Simulation summary

Compound & Space group & Case & Theory & Remark & Result \\
\hline
strontium ruthenium copper oxide Sr$_{2}$RuCuO$_{6}$ & I4/m, no. 87 & (100) face, 5.2 Å slab & GGA-PBEsol & doubtful & electron work function 4.58 eV \\
Ga$_{3}$Al$_{2}$B$_{3}$P$_{8}$ & P222, no. 16 & B$_\text{Al}^{×}$ center, 32-atom supercell, referenced to the pure elements & HSE & doubtful: it includes the strain energy of another functional's geometry & ΔE$_{f}$ 1.02 eV \\
plumboselite (Pb$_{3}$SeO$_{5}$) & - & Sb$_\text{Se}$ center, 1/4 substitution & r2SCAN+rVV10 & - & net spin magnetization integrated over the cell 1 μB; maximum local spin moment 0.195 μB \\
SnGeSe4 & Pc & - & HSE & - & theoretical largest spacing between adjacent energy levels near the Fermi level 2.465 eV; theoretical energy gap between occupied and unoccupied states 2.465 eV \\
In6GaAlN8 & Cm & neutral In vacancy (site 4 of 6), 32-atom cell & r2SCAN+D3(BJ)-ATM & - & net spin magnetization integrated over the cell 3 μB; maximum local spin moment 0.715 μB \\
Co-Pd-Ni compound Co$_{3}$PdNi$_{3}$ & R3, no. 146 & v$_\text{Pd}^{×}$ center, cell size N$_{atoms}$ = 28 & r²SCAN & - & density of states within about 0.4 eV of the Fermi energy 0.998 states/eV per atom; spin polarization near the Fermi level -73.05 %; net spin magnetization integrated over the cell 32.34 μB; maximum local spin moment 2.057 μB \\
diniobium carbide & P$\bar{3}$m1, no. 164 & Zr$_\text{Nb}$ center, 1/18 substitution & r²SCAN & - & density of states within about 0.4 eV of the Fermi energy 0.453 states/eV per atom \\
Ni-Pt-Pd-Al compound Ni$_{3}$Pt$_{5}$Pd$_{6}$Al$_{2}$ & C2, no. 5 & - & HSEsol & doubtful & density of states within about 0.4 eV of the Fermi energy 0.361 states/eV per atom \\
HfZr$_{3}$Sb$_{2}$As$_{2}$ & P3m1, no. 156 & Bi$_\text{As}$ center (next to 6 Zr), 1/8 substitution & OFR2 & doubtful: it includes the strain energy of another functional's geometry & ΔE$_{sub}$ 2.42 eV \\
Ag2Au3Sn & C2 & - & PET-OMat-S (machine-learned potential) & - & compression modulus 102 GPa \\
Cd$_{3}$S$_{2}$Se & P6$_{3}$mc, no. 186 & - & HSE & - & theoretical minimum direct band gap 1.792 eV \\
B2 rhodium aluminide & - & Sb$_\text{Al}$ center, 1/16 substitution & PET-MAD-S 1.6 (machine-learned potential) & - & ΔE$_{sub}$ 2.96 eV \\